ZrNi3Au2 in R3m; r2SCAN; volume: 14.3 Å³/atom
ordered CuGa0.5Al0.5Se2 in Pmn21, spin-unpolarized; r2SCAN; calculated least direct gap: 0.77 eV
LaNi2In in Pmma; r2SCAN; energy of formation: -0.42 eV/atom
Ca4Fe2Ti2O11 in Cc; r2SCAN+U; net moment: 0.00 μB/atom
PdCuZn2 in Fm-3m; r2SCAN; density: 9.39 g/cm³; energy above competing phases: 25 meV/atom; cohesive energy: 3.06 eV/atom; states at Fermi level: 0.30 per eV per atom
Ba2GaTaO6 in Fm-3m; DD-r2SCANH with spin-orbit coupling; calculated band gap: 6.28 eV
Cr2VO6 in P-1; r2SCAN+U; calculated band gap: 0.11 eV
ThAuAl in F-43m; r2SCAN; density: 9.77 g/cm³; cohesive energy: 4.93 eV/atom
MnGa3 in Pm-3m; r2SCAN; volume: 15.7 Å³/atom
CrTeI in Pmmn; PBE; volume: 34.7 Å³/atom
TlBiI4 in P2/c; r2SCAN+rVV10; density: 5.97 g/cm³; energy above competing phases: 40 meV/atom; cohesive energy: 2.34 eV/atom
RbBaGdH6 in P-62c; r2SCAN; energy of formation: -0.55 eV/atom
NaGaGe2O6 clinopyroxene; r2SCAN; calculated least direct gap: 3.86 eV
HeZnTe in F-43m; HSE06 with spin-orbit coupling; band gap with spin-orbit coupling in HSE06: 2.27 eV; split-off energy of the valence edge in HSE06: 0.957 eV; spin splitting at the valence edge in HSE06: 0.000 meV; spin splitting at the conduction edge in HSE06: 11 meV; Rashba coefficient of the conduction edge in HSE06: 0.51 eV Å; share of the conduction edge's spins on one axis in HSE06: 50 %
Na2ZnS2 in Ibam; HSEsol; calculated band gap: 3.50 eV
Ba2MgF6 in I4/mmm; r2SCAN0; volume: 14.6 Å³/atom
LuRhO3 in Pnma; r2SCAN; bulk modulus: 211 GPa
Cs3IO4 in Imm2; r2SCAN+rVV10; volume: 24.0 Å³/atom
Mg(BF4)Br in P42/ncm; r2SCAN; net moment: 0.00 μB/atom
spinel Y2MgSe4; HSE06; calculated least direct gap: 2.17 eV
KRhO3 in Pm-3m; r2SCAN; volume: 12.0 Å³/atom
BiSbO3 in Imma; PBE; density: 6.58 g/cm³; energy above competing phases: 24 meV/atom; cohesive energy: 4.13 eV/atom
FeRuO3F2 in P-1; r2SCAN; largest atomic moment: 3.65 μB; magnetisation: 0.30 T; lead of parallel spins over the best other order: 1 meV per magnetic atom
CaLaB8 in Cmmm; PBE; shear modulus: 134 GPa; Young's modulus: 313 GPa
FeVF6 in P21/c; r2SCAN+U; volume: 12.6 Å³/atom
CrVF5 in C2/c; r2SCAN+U; volume: 12.4 Å³/atom
Pt2SeI2 in I-4m2; r2SCAN+D4; energy of formation: -0.21 eV/atom
CaRh2As2 in P3221; PBEsol; volume: 19.2 Å³/atom
NbMoAs in Pnma; PBE; calculated band gap: 0.00 eV
PO2Br in P41; r2SCAN+rVV10; density: 3.31 g/cm³; energy above competing phases: 54 meV/atom; cohesive energy: 4.25 eV/atom
Ca2PbCl6 in P-62m; r2SCAN+rVV10; density: 3.94 g/cm³; energy above competing phases: 55 meV/atom; cohesive energy: 4.02 eV/atom
Rb2NaAgTe2 in P-4m2; PBE; volume: 35.5 Å³/atom